DFT results

Crystal  Space group  Method  Result
Nb4W5  I4/mmm  HSE  density of states within about 0.2 eV of the Fermi level 0.509 states/eV per atom
TbPdIn intermetallic  P$\bar{6}$2m, #189  HSE  density of states within about 0.2 eV of the Fermi level 0.451 states/eV per atom; spin polarisation near the Fermi level 1.43 %; largest spin moment on one atom 6.122 μB